Calculated properties

With LAK on r2SCAN geometries, we obtain for an O vacancy (charge +1; the missing O was bonded to 3 In and 2 Zn; nearest metals In at 2.4 Å, Zn at 2.4 Å, In at 2.5 Å, Zn at 2.5 Å and In at 2.6 Å) in amorphous 4:1:1 indium-gallium-zinc oxide (remark: not checked against measurements; a learned potential made the glass; it may ionize in a larger cell; this form is never the stable one in HSE06) a root-mean-square width of the entire electron spin resonance spectrum arising from indium, gallium and hydrogen hyperfine interactions of 403.2 mT, a residual In, Ga and H hyperfine-induced ESR width without the dominant nucleus (SD of the full spectrum about its centre) of 24.2 mT and a PR_spin (fraction of cell, ≈170 atoms) of 0.045.